First-principles data

Compound & Space group & Case & Functional & Remark & Result \\
\hline
tetragonal AgAuHfZr & P4mm, No. 99 & - & LDA & - & theoretical band gap 0.0 eV \\
cubic ordered Mg$_{0.5}$Zn$_{0.5}$Ag & Fm$\bar{3}$m, No. 225 & Pb replacing Mg (PbMg), 1 out of 8 & GGA-PBEsol & - & substitution energy 1.4 eV \\
rhombohedral ordered Hf$_{0.75}$Ti$_{0.25}$Al$_{2}$ & R3m, No. 160 & Nb replacing Ti (NbTi), 1 out of 4 & r2SCAN+D3(BJ)+SOC & doubtful: it includes the strain energy of another functional's geometry & substitution energy 0.1 eV \\
Fe2Co3 & P-6m2 & Ru substituting for Fe (site 1 of 2), 6.25% Ru & GGA-PBEsol & doubtful & density of states within about 0.4 eV of the Fermi level 1.246 states/eV per atom; spin polarisation near the Fermi level -13.18 %; net spin moment of the cell 23.52 μB; largest spin moment on one atom 1.610 μB \\
O$_{4}$TaTi & - & thin (010)-oriented layer, slab thickness of about 11 Å, indexed in the ordered cell, O atoms nearest the surface replaced with Se & HSE06 & doubtful & theoretical band gap 1.4 eV \\
cubic Fe$_{15}$Si & Pm$\bar{3}$m, No. 221 & neutral Fe vacancy defect (VFe) (site 4 of 4), supercell of 32 atoms, under iron-rich conditions & PET-OMat-S (machine-learned potential) & - & formation energy 2.0 eV \\
tetragonal Ba$_{2}$BiIrN & P4/mmm, No. 123 & - & HSE06 & - & density of states within about 0.4 eV of the Fermi level 0.238 states/eV per atom \\
rhombohedral Fe$_{2}$Sb$_{3}$(10$\bar{1}$1) slab & R$\bar{3}$c, No. 167 & film 10.4 angstroms in thickness & HISS & doubtful: it includes the strain energy of another functional's geometry & surface energy 0.1 J/m² \\
trigonal Al$_{5}$Co(10$\bar{1}$0) slab & P$\bar{3}$m1, No. 164 & film 9.7 angstroms in thickness & GGA-PBEsol & - & density of states within about 0.2 eV of the Fermi level 0.555 states/eV per atom; spin polarisation near the Fermi level -10.06 %; largest spin moment on one atom 0.643 μB \\
monoclinic CuLaSe$_{3}$Sr(010) slab & P2$_{1}$/m, No. 11 & film 8.2 angstroms in thickness & HISS+SOC & - & theoretical smallest direct gap 2.815 eV \\
monoclinic GePt$_{4}$Si$_{3}$Ta$_{4}$ & Cm, No. 8 & - & MACE-MPA-0 (machine-learned potential) & - & bulk modulus 161 GPa \\
hexagonal yttrium disilicide & - & Ge replacing Si (GeSi), 1 out of 16 & GGA-PBEsol & - & density of states within about 0.4 eV of the Fermi level 0.511 states/eV per atom \\